Calculated properties

| Formula | Case | Method | Remark | Oxygen-17 quadrupolar coupling C_Q [MHz] | Electric field gradient asymmetry parameter |
|---|---|---|---|---|---|
| amorphous In-Ga-O with In:Ga = 3:1 | O atom (bonded to 3 In; 2.56 Å from the defect) at interstitial H (charge -1; as H on metal; nearest metals In at 1.8 Å, In at 1.9 Å, In at 3.0 Å, In at 3.1 Å and In at 3.1 Å) | r2SCAN meta-GGA | such values missed their lab check; a learned potential made the glass; usually not the lowest form at this charge | 2.83 | 0.89 |
| amorphous In-Ga-Zn oxide (In:Ga:Zn = 4:1:1) | O atom (bonded to 2 In, 1 Ga and 1 Zn; 3.72 Å from the defect) at an O vacancy (charge +2; the missing O was bonded to 4 In; nearest metals In at 2.0 Å, In at 2.3 Å, In at 2.5 Å, In at 2.6 Å and In at 3.1 Å) | r2SCAN meta-GGA | such values missed their lab check; a learned potential made the glass; includes a lasting rearrangement of the glass | -1.48 | 0.44 |